crystal	symmetry	case	functional	result
A15 V$_{3}$Ir	Pm$\bar{3}$n	+1.5% shear strain between [001] and [110]	r2SCAN	softest optical mode frequency at q = 0 (negative if unstable) 137.6 cm-1
Al4 S1 Sb4 Zn1	R3m	+1.12% shear strain between [0001] and [1-100]	PBEsol	softest optical mode frequency at q = 0 (negative if unstable) 36.51 cm-1
Ca2 Na1 O1 P1	P4/mmm	-	SOGGA	softest optical mode frequency at q = 0 (negative if unstable) 91.14 cm-1
GaAlO2	R-3m	+2.4% uniaxial strain along [1-100]	PET-MAD-S 1.6 (machine-learned potential)	softest optical mode frequency at q = 0 (negative if unstable) 138.1 cm-1
Mo2 Ni1 Rh1	I4/mmm	-	PET-OMat-S (machine-learned potential)	softest optical mode frequency at q = 0 (negative if unstable) 152.4 cm-1
Al1 Ga2 N1 P2	I$\bar{4}$m2	-	PET-OMAD-S (machine-learned potential)	softest optical mode frequency at q = 0 (negative if unstable) 108.3 cm-1
monoclinic InNbO$_{4}$	-	+1.5% shear strain between [100] and [010]	r2SCAN	softest optical mode frequency at q = 0 (negative if unstable) 118.6 cm-1
Al3 C2 N1 Ti6	Cm	+1.2% biaxial strain in the (010) plane	r2SCAN	softest optical mode frequency at q = 0 (negative if unstable) 163.9 cm-1
Li1 Lu2 Nb1 O6	R3	-	HSE06	softest optical mode frequency at q = 0 (negative if unstable) 110.5 cm-1
CaCu5-type SrPt$_{5}$	-	-	LDA	softest optical mode frequency at q = 0 (negative if unstable) 60.70 cm-1
ordered RbSe$_{0.75}$S$_{0.25}$	P3m1	-	r2SCAN	softest optical mode frequency at q = 0 (negative if unstable) 37.84 cm-1
Ta7 Zr1	P4/mmm	-	PET-OMat-S (machine-learned potential)	softest optical mode frequency at q = 0 (negative if unstable) 61.77 cm-1
ScHf2N2	Immm	-	PBEsol	softest optical mode frequency at q = 0 (negative if unstable) 148.5 cm-1; dimensionless electron–phonon coupling λ$_{el}$-ph 0.479; electron MFP at 300 K 5.442 nm
Pd7 V1	I4/mmm	-1% uniaxial strain along [110]	MEAM (force field)	softest optical mode frequency at q = 0 (negative if unstable) 98.78 cm-1
HfSn2Se6	R-3	+1.2% uniaxial strain along [11-20]	r2SCAN+D3(BJ)	softest optical mode frequency at q = 0 (negative if unstable) 28.03 cm-1
L12 TiIr$_{3}$	-	-	PBEsol	softest optical mode frequency at q = 0 (negative if unstable) 133.6 cm-1